Simulation summary

An O atom (bonded to 2 In and 2 Zn; 2.60 Å from the defect) at an O vacancy holding two H (charge +2; as one H on metal and a hydroxyl; the missing O was bonded to 1 In and 2 Ga; nearest metals Ga at 1.9 Å, Ga at 2.1 Å, In at 2.3 Å, Zn at 2.9 Å and Zn at 3.1 Å) in amorphous InGaZnO4 was studied in r²SCAN (remark: not checked against measurements; a learned potential made the glass; includes a lasting rearrangement of the glass; without the cell's charged background, about 0.2 eV higher per unit of positive charge; with the core hole its sign may differ), where its O 1s binding energy shift in the initial-state approximation, relative to the O mean in the pristine film equals 0.02 eV and its change in the atom's initial-state O 1s binding energy on introducing the defect equals -0.06 eV.